Crystal & Space group & Case & Theory & Remark & Smallest-magnitude principal value of the ¹³C hyperfine tensor [MHz] & Intermediate-magnitude principal value of the ¹³C hyperfine tensor [MHz] & ¹³C hyperfine tensor eigenvalue with the largest absolute value [MHz] & Core spin-polarisation contribution to the ¹³C Fermi contact term [MHz] \\
\hline
diamond (C) & - & N-O pair (N_C–O_C), charge 0, spin 1/2, about Cs symmetry, nucleus: C with 4 C at 1.47 to 1.55 Å, 1.47 Å from the atom with the most spin, mean of 2 alike & HSE06 & - & -27.4 & -30.3 & -31.2 & 3.73 \\
4H-SiC & P63mc & P on C's site next to interstitial O, 4H polytype, charge 0, spin 1/2, on the quasi-cubic site of C, about C1 symmetry, nucleus: C with 4 Si at 1.84 to 1.89 Å, 1.87 Å from the atom with the most spin & HSE06 & this charge is never the stable one; probably depends on the cell's size; sensitive to the k-mesh; rough, as it's sensitive to the k-mesh & 53.9 & 55.1 & 56.7 & 1.47 \\
HfZrO4 & Pc, no. 7 & C-Y pair (C_O–Y_Zr), polar orthorhombic phase, Hf and Zr in alternate (001) planes, charge +2, spin 1/2, on the O site with 2 Hf and 2 Zr at a mean 2.19 Å, about C1 symmetry, nucleus: C with 2 O at 1.38 to 1.39 Å, 1 Hf at 2.26 Å and 2 Zr at 2.34 to 2.75 Å, part of the defect and with the most spin & HSE06 & - & 8.32 & 12.0 & 199 & -70.6 \\
alpha-quartz SiO2 & P3221, no. 154 & C-K pair (C_O–K_i), charge +1, spin 1, about C1 symmetry, nucleus: C with 2 Si at 1.82 Å and 1 K at 2.75 Å, part of the defect and with the most spin & HSE06 & - & 18.9 & 129 & 131 & -83.1 \\